PET-OMat-S (machine-learned potential) gives FeSe in P63/mmc (on the lattice of MnSe) (remark: without LO-TO splitting) a highest zone-center phonon frequency of 150 cm⁻¹.
SevenNet-0 (machine-learned potential) predicts that MoWAl₂N₄ in P3m1, No. 156 (uniaxially strained by -1.5% along [0001]) has an energy relative to the unstrained cell of 2.164 meV/atom and a uniaxial stress, positive in tension of -3.853 GPa.